3C-SiC in F-43m, Au in an interstitial position | DFT-r2SCAN (remark: the guest may have taken a host atom's site) | distance from the Au atom to its nearest neighbour, C (charge +2) 2.06 Å